Task: estimate the r2SCAN and HSE06 result for monoclinic Cu(IO3)2 [P2_1, no. 4].
Answer: strongest infrared line 715 cm-1, strongest infrared line's intensity 1254 km/mol, total infrared intensity 5621 km/mol and highest polar longitudinal frequency 826 cm-1